Computed values

Within HSE06 hybrid DFT, SnMn in C2/m is found to have a formation energy of 0.01 eV/atom.

AuZnNi8Lu2 in P-4m2 was studied in r2SCAN meta-GGA, where its formation energy equals -0.39 eV/atom.

Zn2Hg2MgS5 in C2221 was studied in DFT (PBEsol), where its formation energy equals -0.66 eV/atom.

Pb4PdPt in P4/mmm was studied in SCAN (remark: doubtful: it includes the strain energy of another functional's geometry), where its formation energy equals -0.20 eV/atom.

Within DFT-LDA, BiIn5Au2Ni2 in P3m1 (remark: doubtful: it includes the strain energy of another functional's geometry) is found to have a formation energy of -0.08 eV/atom.

Within PET-MAD-S 1.6 (machine-learned potential), MoW3SSe7 in Cm (remark: doubtful: it includes the strain energy of another functional's geometry) is found to have a formation energy of -0.68 eV/atom.

Pt2MoCrTi4 in P4/mmm was studied in LAK (remark: doubtful: it includes the strain energy of another functional's geometry), where its formation energy equals -0.52 eV/atom.

Cu7TlO4 in C2/m was studied in r2SCAN meta-GGA, where its formation energy equals -0.52 eV/atom.

Within MS1, Sc5NiAg4 in P4/mmm is found to have a formation energy of -0.40 eV/atom.

Within SevenNet-0 (machine-learned potential), Al3Cu2Ce in P6/mmm is found to have a formation energy of -0.42 eV/atom.

Within r2SCAN meta-GGA, Pd3PtGe4 in Pm is found to have a formation energy of -0.45 eV/atom.

Within MACE-MPA-0 (machine-learned potential), BiCd2AcO6 in R3 (R3 order with 50% unlike pairs) is found to have a formation energy of -1.73 eV/atom.

Within N12, Po3Sb2 in R-3m (remark: doubtful: it includes the strain energy of another functional's geometry) is found to have a formation energy of -0.04 eV/atom.

WV2Si6 in C222 was studied in HSE06 hybrid DFT, where its formation energy equals -0.47 eV/atom.

Within DFT (PBEsol), TlRb2PO4 in Imm2 is found to have a formation energy of -2.01 eV/atom.

AuNiPd6 in P4/mmm (spins ferromagnetic) was studied in DFT (PBEsol), where its formation energy equals 0.00 eV/atom.

Ru7Rh in Fm-3m was studied in RPA@r²SCAN, where its formation energy equals 0.08 eV/atom.

Within r2SCAN meta-GGA, SrGeTe2 in P4/mmm is found to have a formation energy of -0.89 eV/atom.

GaAlZr6P in P-6 was studied in r2SCAN meta-GGA, where its formation energy equals -0.74 eV/atom.

Ti3Pb in Pm-3m was studied in PET-OMat-S (machine-learned potential), where its formation energy equals -0.04 eV/atom.

Within BLYP, Sn3SSeTe in Imm2 is found to have a formation energy of -0.43 eV/atom.

Within DFT (PBEsol), SnZnSeTe in I-4m2 is found to have a formation energy of -0.24 eV/atom.

AlGaP2 in Pmm2 was studied in r2SCAN meta-GGA, where its formation energy equals -0.63 eV/atom.

Within DFT (PBEsol), RhCu in Pm-3m is found to have a formation energy of 0.18 eV/atom.

Within DFT (PBEsol), ZrIr6Al in P4/mmm is found to have a formation energy of -0.53 eV/atom.

Mg4PbP2Bi2 in P4/mmm was studied in r2SCAN meta-GGA, where its formation energy equals -0.26 eV/atom.

Within SCAN, Cu4Al3 in I4/mmm (remark: doubtful: it includes the strain energy of another functional's geometry) is found to have a formation energy of -0.25 eV/atom.

Within DFT (PBEsol), Ni3PtCo2 in P3m1 is found to have a formation energy of 0.06 eV/atom.

Within PET-OMat-S (machine-learned potential), Al2Ru7 in P-3m1 is found to have a formation energy of -0.02 eV/atom.

Within HSE06 hybrid DFT, TiMoSiC3 in P3m1 is found to have a formation energy of 0.12 eV/atom.

Within DFT (PBEsol), Fe2S3 in P21/m is found to have a formation energy of -0.55 eV/atom.

Sn3Ge6Si5 in R3m was studied in r2SCAN meta-GGA, where its formation energy equals 0.10 eV/atom.